DFT results

ordered CuInSe<sub>0.5</sub>S<sub>1.5</sub> (C2, monoclinic) was studied in TM (remark: doubtful: it includes the strain energy of another functional's geometry), where its ΔH<sub>mix</sub> relative to CuInSe<sub>2</sub> (I-42d) and CuInS<sub>2</sub> (I-42d) equals 1.259 meV/atom.